Simulation summary

At the r2SCAN+D3(BJ) level, germanium telluride (space group Cmc2_1, #36) (in the SiTe lattice) shows an average DOS within approximately ±0.2 eV of the Fermi level of 0.168 states/eV per atom and an average v_F of 3.888 10⁵ m/s.
According to r2SCAN+SOC, BaIrAs2 (space group R-3m, #166) has an average DOS within approximately ±0.2 eV of the Fermi level of 0.472 states/eV per atom and an average v_F of 4.493 10⁵ m/s.
At the hybrid DFT (HSE06) level, Ti3Ru (space group Fm-3m) (remark: doubtful: the cells may be in different spin or electronic states, so their differences needn't come from the stated change) shows an average DOS within approximately ±0.2 eV of the Fermi level of 1.385 states/eV per atom and an average v_F of 3.487 10⁵ m/s.
According to DFT (r2SCAN), Os2Se5 (space group C2/m, #12) (remark: doubtful) has an average DOS within approximately ±0.2 eV of the Fermi level of 0.379 states/eV per atom.